{"compound": "a free-standing (011) film of 8 cation layers cut from polar orthorhombic (Pca21) Hf0.5Zr0.5O2", "system": "polar axis c, Hf and Zr in alternate planes, 1×2 cell, with 1 × (F⁻ added on the positive face and O replaced by F on the negative face) per 75 Å² cell", "method": "LDA on r²SCAN+rVV10 geometries", "remark": "not checked against measurements; includes the effect of the field from its faces' net charge; the bare film is only metastable", "energy change from the bare film (per pair of charges put on the faces, taking up HF and giving off H2O, negative if favorable) [eV]": -4.292}